compound & space group & functional & remark & result \\
\hline
Cu3CoO6 & Cmmm & r²SCAN+U & - & C44 46.1 GPa; C55 54.9 GPa; C66 79.3 GPa \\
AlB2-type titanium diboride & P6/mmm, #191 & DFT (r2SCAN) & - & Ti 3d partial density of states at the Fermi level per eV per Ti atom 0.30; B 2p partial density of states at the Fermi level per eV per B atom 0.031 \\
BaPdAs$_2$ & Cmcm, #63 & DFT (r2SCAN) & - & R(450 nm) 34 %; R(550 nm) 42 %; R(633 nm) 53 %; R(650 nm) 54 % \\
Li$_2$ScSbSe$_4$ & P2/m, #10 & DFT (r2SCAN) & - & calculated E$_g$ 1.3 eV \\
NbNi5Cu2 & I4/mmm & DFT (r2SCAN) & - & C11 292 GPa; C12 161 GPa; C13 176 GPa; C33 260 GPa; C44 117 GPa; C66 114 GPa \\
CrAu$_3$ & I4/mmm, #139 & DFT (r2SCAN) & - & logarithmic volume derivative of the magnetic moment 0.17; K 141 GPa \\
Ti$_2$PdSi$_2$ & C2/m, #12 & DFT (r2SCAN) & - & ħω_p 2.37 eV; rms Fermi velocity ⟨v_F²⟩^(1/2) 2.42 ×10⁵ m/s; ρ$_0$ × λ 23.1 ×10⁻¹⁶ Ω m²; lowest free-carrier plasma energy 2.10 eV; max. plasma freq. 2.51 eV; figure of merit ρλ along the optimal transport axis 21.1 ×10⁻¹⁶ Ω m² \\
Rb2Cd2Si2O7 & P-31m & hybrid DFT (HSE06) & - & calculated E$_g$ 4.2 eV \\
Sc$_2$TiRh$_5$B$_2$ & P4/mbm, #127 & DFT (r2SCAN) & - & λ at the reflectance dip 630 nm; R$_{min}$ at the reflectivity dip 45 % \\
Ag7Sb & Fm-3m & DFT (r2SCAN) & - & imaginary part of the interband dielectric function at 3 eV 5.7; imaginary part of the interband dielectric function at 5 eV 3.6 \\
Am5Ta2O12 & C2/m & DFT (r2SCAN) & - & per-atom electron population of the occupied O(2p) states 4.8; band center ε_2p − E$_F$ of occupied O states -4.93 eV \\
Ce$_2$Pt$_2$Cd & P4/mbm, #127 & DFT (r2SCAN) & - & electric field gradient V$_{zz}$ at Cd 6.20 ×10²¹ V/m²; EFG asymmetry parameter η at the Cd site 0.34 \\
LaYRh$_2$In$_4$ & Amm2, #38 & DFT (r2SCAN) & - & imaginary part of the interband dielectric function at 3 eV 15; imaginary part of the interband dielectric function at 5 eV 8.7 \\
Y2ZnSi3 & Imm2 & DFT (r2SCAN) & - & Re ε$_r$ at 633 nm wavelength 0.34; ε$_2$ at 633 nm 19 \\
HfNi$_{15}$Al$_4$ & P4/mmm, #123 & DFT (r2SCAN) & metallic, and in good metals electrons carry most of the heat & bulk/shear modulus ratio 2.01; longitudinal sound velocity 6.24 km/s; shear-wave speed c$_s$ 3.41 km/s; average speed of sound 3.81 km/s; Debye characteristic temperature 505 K; theoretical minimum κ$_L$ 1.4 W m-1 K-1 \\
C10H7ClN4 & P-1 & r²SCAN+rVV10 & - & average C Bader charge 0.16 e; average H Bader charge 0.06 e; average N Bader charge -0.44 e; average Cl Bader charge -0.25 e \\